AgMn$_{2}$InTe$_{4}$ (silver manganese indium telluride) in #121, (110) face; HSE06, as a correction to r²SCAN+rVV10; ionisation potential at the HSE06 level 6.01 eV; HSE06 electron affinity of the most stable surface 3.89 eV
FrMgSb (francium magnesium antimonide) in #194; r2SCAN; compression modulus 21 GPa
BN$_{2}$S$_{2}$OF$_{7}$ in #11; r²SCAN+rVV10; mean atomic volume 12.8 A^3/atom
PdThOTe in P4/nmm; HSE06; magnetization M 0.00 μ_B/atom